| crystal | symmetry | case | functional | mean distance from Si to 4 As neighbours (for the defect's Si, 64-site cell, one k-point) [Å] |
|---|---|---|---|---|
| CuAu-I ordered InGaAs$_2$ | P$\bar{4}$m2 | Si-for-Ga substitution, In and Ga in alternate (001) planes (the real alloy is mostly random), charge +1, D2d symmetry | HSE06 at r2SCAN's lattice | 2.409 |